Simulation summary

| compound | space group | case | functional | remark | result |
|---|---|---|---|---|---|
| tetragonal (P42/nmc) Hf0.5Zr0.5O2 with Sr on 3.12% of the cation sites and Ta on 6.25% of the cation sites | - | stress-free, one quasi-random Zr15Hf14Ta2SrO64 cell | r2SCAN+rVV10 | the tetragonal cell is distorted, and is tetragonal only on average | effective coordination number around Ta 5.5; mean bond distance of Ta to its bonded neighbours 1.974 Å; effective coordination number around Hf 6.7; mean bond distance of Hf to its bonded neighbours 2.135 Å; effective coordination number around Zr 6.9; mean bond distance of Zr to its bonded neighbours 2.158 Å |
| monoclinic HfO<sub>2</sub> | - | carbon at the oxygen position, threefold O site, charge -2 | PBEsol (partly with r2SCAN force constants) + T-matrix | not checked against measurements; the defect's scattering is probably a little low; a charged defect's resonance can depend on the cell's size; the host's anharmonic force constants fit less well than usual | lowest-lying phonon scattering resonance frequency, phase-shift derived, sharp or broad 7.9 THz |
| V<sub>2</sub>AlC | P6<sub>3</sub>/mmc | zinc at the vanadium position | optB86b-vdW on r2SCAN geometries | not checked against measurements | heat of solution of zinc (references: bulk Zn and bulk V) 2.71 eV |
| monoclinic (P21/c) HfO2 with Ba on 3.12% of the cation sites and W on 3.12% of the cation sites | - | stress-free, one quasi-random Hf30BaWO64 cell | r2SCAN+rVV10 | - | effective coordination number around Ba 6.6; mean bond distance of Ba to its bonded neighbours 2.469 Å; effective coordination number around Hf 6.7; mean bond distance of Hf to its bonded neighbours 2.127 Å; effective coordination number around W 6.3; mean bond distance of W to its bonded neighbours 1.975 Å |
| α-cristobalite SiO2(101) with 4.9 single silanols per nm² | - | reaction O-SiH2(NEt2)* + NH3 → O-SiH(NH2)(NEt2)* + H2 (co-reactant's ligand exchange; following O-H* + SiH2(NEt2)2 → O-SiH2(NEt2)* + HNEt2; the grafted Si is bonded to one O of the surface), 1.63 nm² cell | r2SCAN+rVV10 | not checked against measurements | reactant E<sub>ad</sub> (negative for exothermic adsorption) -0.70 eV; reaction energy from separated reactants to separated products -0.68 eV; relative energy of the adsorbed product state before desorption (separated reactants = 0) -0.75 eV; volatile by-product desorption energy 0.07 eV |
| TaN | Fm-3m | free-standing 1.76 nm thick (100) film, 8 atomic layers | PBEsol + non-self-consistent spin-orbit coupling on rescaled r2SCAN geometries | - | Fermi-level DOS per atom 0.369 states/(eV atom) |
| single zinc adatom on a bare MgO(100) surface | - | - | PBEsol | the same calculation in r2SCAN+rVV10 missed its lab check on metal adatoms | E<sub>ad</sub>, free-atom reference (negative for exothermic adsorption) -0.193 eV |
| gaseous W(CO)5(CNMe) | - | name: pentacarbonyl(methyl isocyanide)tungsten | binary-encounter-Bethe (BEB) theory on G0W0 levels//ωB97X-D3(BJ) | not checked against measurements | σ<sub>ion</sub> (total, electron impact, 8 eV) 0.295 Å²; σ<sub>ion</sub> (total, electron impact, 10 eV) 1.61 Å²; σ<sub>ion</sub> (total, electron impact, 12 eV) 2.79 Å²; σ<sub>ion</sub> (total, electron impact, 15 eV) 4.68 Å²; σ<sub>ion</sub> (total, electron impact, 20 eV) 10.2 Å²; σ<sub>ion</sub> (total, electron impact, 30 eV) 18.8 Å² |
| Li-doped, O-deficient tetragonal HfO<sub>2</sub> (P42/nmc) with Li on 6.25% of cation sites and compensating vacancies on 4.69% of O sites | - | stress-free, one quasi-random Hf30Li2O61 cell | HSE06 | not checked against measurements; the tetragonal cell is distorted, and is tetragonal only on average | pseudocubic lattice parameter, shortest axis 5.089 Å; intermediate axis length of the pseudocubic unit cell 5.101 Å; largest pseudocubic lattice parameter 5.111 Å |
| gas-phase ion-pair formation e⁻ + SiH2(SMe) → SiH2⁻ + SMe⁺ (rearranged) + e⁻ | - | - | PBE0-D3(BJ)//ωB97X-D3(BJ) | not checked against measurements | reaction threshold energy from thermochemistry at 0 K 9.68 eV |
| amorphous In-Ga-Zn-O (In:Ga:Zn = 5:1:6) | - | O atom (bonded to 3 In and 2 Zn; 2.87 Å from the defect) at an O vacancy (charge 0; the missing O was bonded to 1 In, 1 Ga and 2 Zn; nearest metals Ga at 1.4 Å, Zn at 1.6 Å, Zn at 1.7 Å, In at 2.7 Å and Zn at 3.3 Å) | r2SCAN | not checked against measurements; a learned potential made the glass; with the core hole its sign may differ | initial-state O 1s core-level shift (CLS) from the mean O binding energy in the defect-free film -0.12 eV; initial-state ΔBE(O 1s) vs. the same atom without the defect 0.15 eV |
| the gas-phase ligand exchange HfH2I2 + AlH3 → HfH3I + AlH2I | - | - | collision-limit rate theory on CCSD(T)//ωB97X-D3(BJ) | not checked against measurements; no saddle was found, and the real rate may be far lower; the pair may be trapped as a complex | log10 rate constant (upper bound, cm3 molecule-1 s-1, 100 °C, high-P limit) -17.0; log10 rate constant (upper bound, cm3 molecule-1 s-1, 200 °C, high-P limit) -15.2; log10 rate constant (upper bound, cm3 molecule-1 s-1, 300 °C, high-P limit) -14.0; log10 rate constant (upper bound, cm3 molecule-1 s-1, 400 °C, high-P limit) -13.1 |
| thermal ALD of Mo2N on Mo/N-terminated β-Mo2N(001) from MoBr4, then N2H4 | - | doses: 10 Pa for 2 s then 100 Pa for 10 s, with 5 s purges | a mean-field microkinetic model on rev-vdW-DF2 (worse than guessing on published processes) | this model missed its lab check; the model lacks some of a nitride's states, so a lack of growth may be false; growth from the precursor alone may be false; saturation is unsure, as dense layers rebuild the surface; no growth of Mo2N; that may be false, as this functional puts deposition too far uphill | net Mo deposition per ALD cycle at 100 °C 0.00 atoms/nm²; net N deposition per ALD cycle at 100 °C 0.00 atoms/nm²; net Mo deposition per ALD cycle at 200 °C 0.00 atoms/nm²; net N deposition per ALD cycle at 200 °C 0.00 atoms/nm²; net Mo deposition per ALD cycle at 300 °C 0.00 atoms/nm²; net N deposition per ALD cycle at 300 °C 0.00 atoms/nm² |
| the aqueous cleavage of the Si-N bond of Si(OSiH3)3-NHSiH3 (a cluster model of silicon oxynitride) by HO2⁻ (keeping its O-O bond) | - | 3 further explicit waters, etchant at 1 mol/L, associative path | ωB97M-V/SMD//B3LYP-D4 | this method missed its lab check | electronic energy of the first transition state (Si-O bond formation) relative to the separated reactants -47.5 kJ mol⁻¹; first-intermediate (adduct) electronic energy relative to the free reactants -83.0 kJ mol⁻¹; ΔE(TS2, H transfer) relative to separated reactants -39.5 kJ mol⁻¹; ΔE<sub>elec</sub> of INT2 (adduct) vs. separated reactants -49.0 kJ mol⁻¹; relative electronic energy of TS3 (Si-N scission, separated reactants set to zero) -37.3 kJ mol⁻¹; E<sub>el</sub>(product complex) − E<sub>el</sub>(separated reactants) -105.0 kJ mol⁻¹ |
| amorphous In-Zn-O with In:Zn = 1:5 | - | O atom (bonded to 1 In and 3 Zn; 2.78 Å from the defect) at interstitial H (charge -1; as a hydroxyl; nearest metals Zn at 2.5 Å, Zn at 2.5 Å, Zn at 2.6 Å, Zn at 2.7 Å and In at 2.9 Å) | r2SCAN | such values missed their lab check; a learned potential made the glass; it may ionize in a larger cell; metals trap two of the electrons, and in HSE06 such forms are almost never as stable as charge +1; includes a lasting rearrangement of the glass | ¹⁷O C_Q 1.70 MHz; quadrupole asymmetry parameter η 0.24 |
| amorphous GeO2 | - | reaction Ge-O + HBr → Ge-Br + H-O of one molecule with one Ge-O bond, at one 1.74 Å bond picked for a low product, with the attacked Ge bonded to 4 O, and the leaving O to 2 Ge at an angle of 136° to the bond | PBE0-D3(BJ) on r2SCAN+rVV10 geometries | a learned potential made the glass | calculated E<sub>LUMO</sub> − E<sub>HOMO</sub> at Γ for the starting cell without the molecule 6.01 eV; calculated supercell band gap at Γ with the unreacted molecule nearby 4.75 eV |
| SiO<sub>2</sub> on the basal planes of 4H-SiC | - | Si atom (bonded to 3 O at 1.64 Å and 1 Si at 2.41 Å; 1.4 Å from the defect's centre; 2.6 Å into the amorphous SiO2 from the interface at the Si face (0001) of 4H-SiC) at an O vacancy (charge +2; 2.7 Å into the amorphous SiO2 from the interface at the Si face (0001) of 4H-SiC) in a stack | PBEsol ΔSCF on HSE06 geometries | atoms' shifts narrowly missed their lab check; one small model of the interface; the frozen core made Si's shifts 12% too large in test molecules; includes this model's interface dipole; not converged with the cell's size | Si 2p core-level shift (CLS) referenced to the average binding energy inside the 4H-SiC with the defect absent 1.96 eV; initial-state contribution to the Si 2p core-level shift relative to the mean line position inside defect-free 4H-SiC 1.00 eV |
| otherwise H-covered Si(001)-2×1 with rebonded SB steps | - | reaction SiH3CH3(g) → SiH3* + CH3* (dissociative adsorption) at the two atoms of the upper terrace's last dimer (bare Si and bare Si), 4.73 nm² cell | HSE06-D3(BJ)//r2SCAN+rVV10 | not checked against measurements; a bare dimer is flat rather than buckled in some state | pre-reaction adsorption energy, negative when bound -0.44 eV; energy of the product relative to the separated reactants -2.40 eV |
| gaseous Al(hfac) | - | name: (hexafluoroacetylacetonato)aluminium | binary-encounter-Bethe (BEB) theory on G0W0 levels//ωB97X-D3(BJ) | not checked against measurements | σ<sub>ion</sub> (total, electron impact, 70 eV) 19.8 Å²; σ<sub>ion</sub> (total, electron impact, 100 eV) 20.5 Å²; σ<sub>ion</sub> (total, electron impact, 200 eV) 17.9 Å²; σ<sub>ion</sub> (total, electron impact, 500 eV) 11.5 Å²; σ<sub>ion</sub> (total, electron impact, 1000 eV) 7.22 Å² |
| InAl3P4 | P-43m | Ti on In's site, an ordered alloy | r2SCAN with HSE06 band edges | such peaks were too low in GaN; this method missed its lab check on levels | emission peak energy for radiative hole capture in charge state 0 1.05 eV |
| MgF<sub>2</sub> (110) | - | reaction Mg* + 2 F* + 2 HI(g) → Mg vacancy + MgI2(g) + 2 HF(g) at a top Mg atom (originally bonded to 5 F), 1.58 nm² cell | r2SCAN+rVV10 | this method missed its lab check on which materials etch | overall energy of reaction per atom etched 5.65 eV |
| antipolar o-phase of Hf<sub>0.5</sub>Zr<sub>0.5</sub>O<sub>2</sub> with space group P 2_1/b 2_1/c 2_1/a (Pbca) | - | clamped to the polar phase's (011) plane at 0% biaxial strain, in its own lowest orientation, one quasi-random Hf16Zr16O64 cell | r2SCAN+rVV10 | - | mean Bader charge on Hf atoms 2.73 e; mean Bader charge on Zr atoms 2.69 e; mean Bader charge on O atoms -1.36 e |
| gas-phase ligand exchange between MoH<sub>3</sub>Cl<sub>2</sub> and SiH<sub>4</sub> to form MoH<sub>4</sub>Cl and SiH<sub>3</sub>Cl | - | - | CCSD(T)//ωB97X-D3(BJ) | not checked against measurements | enthalpy of reaction at 298 K 73.1 kJ mol⁻¹ |
| the reaction Ni(CH2CHCH2)Cp(g) → Ni(s) + CpH(g) + 1/2 CH2CHCHCH2(g) + 1/2 C2H2(g) | - | - | ωB97M-V with measured sublimation enthalpies | this method missed its lab check | change in enthalpy on reaction, ΔH, at 298 K 0.08 eV |
| α-Al<sub>2</sub>O<sub>3</sub> | R-3c | rhodium at the aluminum position, charge +1, spin 1/2, about C1 symmetry, nucleus: Al with 6 O at 1.82 to 2.05 Å, 2.7 Å from the atom with the most spin | HSE06 | - | ²⁷Al C<sub>Q</sub> 6.48 MHz; η 0.01; ∫(ρ↑ − ρ↓) dV over the atom's Voronoi cell 0.001 electrons; s contribution to the site's PAW-sphere spin magnetisation 0.001 electrons; atomic d spin population ρ<sub>d</sub> (PAW sphere) -0.001 electrons |
| a single Pt adatom at a close-packed step of Ag(100) | - | - | transition-state theory on r2SCAN+rVV10 | this method missed its lab check on barriers; the adatom is metastable, as it's lower once it enters or rearranges the surface | periphery-diffusion hopping rate per path along the foot of the step at 25 °C 310 s⁻¹; periphery-diffusion hopping rate per path along the foot of the step at 100 °C 31000 s⁻¹; periphery-diffusion hopping rate per path along the foot of the step at 250 °C 5.8e+06 s⁻¹; periphery-diffusion hopping rate per path along the foot of the step at 400 °C 1.1e+08 s⁻¹ |
| amorphous In-Zn-O with In:Zn = 2:1 | - | O atom (neighbours Zn at 2.08 Å (which has 5 O), In at 2.11 Å (6 O), In at 2.11 Å (5 O), In at 2.50 Å (6 O)), defect-free, quenched sample 5 | r2SCAN ΔSCF | not checked against measurements; a learned potential made the glass | O 1s binding energy relative to the average for oxygen in the defect-free film -0.03 eV |
| zincblende SiC | - | lead at the carbon position, charge +3, 3 unpaired electrons, no free-carrier scattering, 1e20 defects/cm³ | r2SCAN + T-matrix and Boltzmann transport | this method missed its lab check on dopants that give free carriers; the defect's scattering is probably a little low; leaves out scattering by the defect's spin or reorientation | lattice thermal conductivity κ<sub>L</sub> at 200 K 173 W m-1 K-1; lattice thermal conductivity κ<sub>L</sub> at 400 K 129 W m-1 K-1; lattice thermal conductivity κ<sub>L</sub> at 600 K 101 W m-1 K-1 |
| reaction of gaseous Pt(CH<sub>3</sub>)<sub>2</sub>(cod) with SiH<sub>2</sub>Cl<sub>2</sub> to give PtH(CH<sub>3</sub>)(cod) and SiHCl<sub>2</sub>CH<sub>3</sub> | - | cod: 1,5-cyclooctadiene | ωB97M-V//ωB97X-D3(BJ) | - | Eckart tunnelling factor κ at 100 °C for the highest TS 1; Eckart tunnelling factor κ at 200 °C for the highest TS 1; Eckart tunnelling factor κ at 300 °C for the highest TS 1; Eckart tunnelling factor κ at 400 °C for the highest TS 1 |
| Ga vacancy near the SiO<sub>2</sub>/GaN interface, polar faces | - | 3.9 Å into the GaN from interface 2, the N face, (000-1), of GaN against SiO2, at a site bonded to 4 N | HSE06 | one site in one model; the defect moves or rebonds away from this site; not converged with the cell's size; an unsure charge correction; this method missed its lab check | effective correlation energy U (negative for negative-U behavior), charge state +3 1.06 eV; effective correlation energy U (negative for negative-U behavior), charge state +2 0.27 eV |
| alpha-Bi<sub>2</sub>Te<sub>3</sub> | - | interstitial tungsten | HSE06 | a lower state may be missing; a further charge may be stable; this method missed its lab check | highest thermodynamically stable charge state 3 e; lowest stable defect charge state 0.00 e |
| Ru(0001)-(2×2) with 0.25 ML of O in hcp sites | - | C atom (in C2H6N; bonded to 3 H and N; C-N 1.47 Å) of the adsorbed product of the step Hf(NMe2)4 → Hf(NMe2)3* + NMe2*, coverage 0.99 per nm² | RPBE ΔSCF on r2SCAN+rVV10 geometries | not checked against measurements; the product may have lower forms | core-level C 1s binding-energy shift (relative to C bonded to 3 H and N in gaseous Hf(NMe2)4, a mean over 8 such atoms, after adding the adsorbate-free surface's work function) -0.58 eV |